diamond cubic silicon (Fd-3m), Au-O pair (Au_{Si}–O_{i}), charge 0, spin 1/2, about Cs symmetry, nucleus: Si with 3 Si at 2.33 to 2.40 Å and 1 Au at 2.37 Å, 4.11 Å from the atom with the most spin by DD-PBE0 on HSE06 geometries (remark: the isotropic part lacks core polarization) -> isotropic hyperfine constant a(²⁹Si) 12.0 MHz, anisotropic HF interaction constant b for ²⁹Si (defined by A∥ = a + 2b) 0.56 MHz